r2SCAN+rVV10 run on pristine Ru(0001), reaction Hf(NEtMe)4 → C12H31HfN4* + H* (by C-H scission; Hf(NEtMe)4 = tetrakis(ethylmethylamido)hafnium) at a full inhibitor layer of 3-hexyne (bound by hexyne → C6H9* + ½ H2; 3.2 per nm²), slab cell with a surface area of 1.57 nm² finished: Bader charge of the reacting C atom at the transition state = -0.21 e, Bader charge of the reacting H atom at the transition state = -0.04 e
r2SCAN+rVV10 run on pristine Mo(110), reaction Mo(PhEt)2 → C16H19Mo* + H* (by C-H scission; Mo(PhEt)2 = bis(ethylbenzene)molybdenum) at a full inhibitor layer of 3-hexyne (bound by hexyne → C6H9* + ½ H2; 3.3 per nm²), slab cell with a surface area of 1.54 nm² finished: Bader charge of the reacting C atom at the transition state = -0.25 e, Bader charge of the reacting H atom at the transition state = -0.14 e
r2SCAN+rVV10 run on pristine Cu(111), reaction [C6H4S]H* + RuO4 → [C6H4S]ORuO2(OH)* at a full inhibitor layer of benzenethiol (bound by PhSH → C6H5S* + ½ H2; 5.4 per nm²), slab cell with a surface area of 1.48 nm² finished: Bader charge of the reacting C atom at the transition state = 0.06 e, Bader charge of the reacting H atom at the transition state = 0.24 e
r2SCAN+rVV10 run on otherwise H-covered 4H-SiC(000-1) with bilayer steps, reaction SiCl2(g) + CH3* → CH2(SiHCl2)* (insertion in a surface bond) at a surface Si atom at a step's edge, a neighbouring Si bears H, 2.62 nm² cell finished: Bader charge of the reacting C atom at the transition state = -1.08 e, Bader charge of the reacting H atom at the transition state = -0.32 e, Bader charge of the reacting Si atom at the transition state = 2.08 e
r2SCAN+rVV10 run on amorphous SiO2 with 4.1 OH per 100 Å² of surface, reaction [C5H8N2]H* + RuO4 → [C5H8N2]ORuO2(OH)* at a full inhibitor layer of 1,3-dimethylimidazol-2-ylidene (bound by IMe + H* → C5H9N2*; 0.7 per nm²), slab cell with a surface area of 1.45 nm² (remark: one patch of a glass that a learned potential made; the slab has a lower form) finished: Bader charge of the reacting C atom at the transition state = 0.54 e, Bader charge of the reacting H atom at the transition state = 0.27 e